SiO2(101) (α-cristobalite, 4.9 single silanols/nm²), band of the O-H stretch of weakly hydrogen-bonded OH bonded to Hf and Si (one mode per cell) at the reacting site after the step Hf-O-H* + TiCl4 → Hf-O-TiCl3* + HCl (earlier: HfCl4 binds at O-H and loses Cl as HCl, then H2O replaces the grafted group's Cl with OH, releasing HCl (three times)), cell area 1.6 nm²
functional: rev-vdW-DF2
remark: not checked against measurements; the product may have lower forms
infrared intensity per cell for polarization perpendicular to the surface: 2.6 km/mol